Simulation summary

crystal	method	remark	density [g/cm³]	Young's modulus [GPa]	mean coordination of the cations	mean bond length [Å]	formation energy [eV/atom]
amorphous SiO2–B2O3–ZrO2 (71.9 mol% SiO2, 12.4 mol% B2O3, 15.7 mol% ZrO2)	r2SCAN+rVV10	a learned potential made the glass	2.617	61.111	3.977	1.651	-2.957